Computed values

At the r2SCAN+rVV10 level, the (111) surface of Pb2S3 (C2/m) shows an E_surf of 0.3 J m-2.

According to r2SCAN+U, Nb2V4O9 (P-1) has a magnetic moment of 0.0 Bohr magnetons per atom.

At the DFT (r2SCAN) level, the (120) facet of Rb2Ag5Au5 (Pmmm) shows a workfunction of 3.2 eV.

At the DFT (r2SCAN) level, the (11-23) surface of Ta5N6 (P63/mcm) shows an E_surf of 2.2 J m-2.